First-principles data

compound; space group; system; method; film thickness t between the outermost non-hydrogen atom centers [angstrom]; minimum pair distance r_min (H atoms omitted) [angstrom]
GeSi5 (100); Imm2, orthorhombic; H-capped slab of thickness 3.9 Å; PBE; 1.944; 2.351
wurtzite GeSi (10-10); P63mc, hexagonal; H-capped slab of thickness 16.9 Å; PBEsol; 14.55; 2.383